Calculated properties

- Be2Cd2ZnHgS6 (space group Cm): HSE calculated band gap 2.35 eV